Computed values

| formula | space group | functional | result |
|---|---|---|---|
| monoclinic Se5TeY6 | C2/m, no. 12 | r2SCAN+rVV10 | Y–Se nearest-neighbor distance 2.77 Å; Y–Te nearest-neighbor distance 3.05 Å |
| orthorhombic AuGa3Sc2 | Pmm2, no. 25 | r²SCAN | Ga–Ga nearest-neighbor distance 2.49 Å; Au–Ga nearest-neighbor distance 2.53 Å; Sc–Ga nearest-neighbor distance 2.95 Å |
| cubic Sc2Se4Sn | Fd-3m, no. 227 | r2SCAN+rVV10 | Sc–Se nearest-neighbor distance 2.72 Å; Sn–Se nearest-neighbor distance 2.78 Å |
| triclinic Ag2AsCl8Rb | P-1, no. 2 | r2SCAN+rVV10 | As–Cl nearest-neighbor distance 2.39 Å; Ag–Cl nearest-neighbor distance 2.42 Å; Rb–Cl nearest-neighbor distance 3.26 Å |
| CuAu3Al2 | C2/m | r²SCAN | Au–Al nearest-neighbor distance 2.59 Å; Cu–Au nearest-neighbor distance 2.60 Å |
| Ba2Ca2Cu3HgO8 | P4/mmm | r2SCAN+U | Cu–O nearest-neighbor distance 1.93 Å; Hg–O nearest-neighbor distance 1.97 Å; Ca–O nearest-neighbor distance 2.48 Å; Ba–O nearest-neighbor distance 2.72 Å |
| monoclinic Lu4Po3S4 | C2/m, no. 12 | r2SCAN+rVV10 | Lu–S nearest-neighbor distance 2.61 Å; Po–Po nearest-neighbor distance 3.01 Å; Lu–Po nearest-neighbor distance 3.11 Å |
| trigonal Pd3ScY2 | P-3m1, no. 164 | r²SCAN | Sc–Pd nearest-neighbor distance 2.85 Å; Y–Pd nearest-neighbor distance 2.90 Å |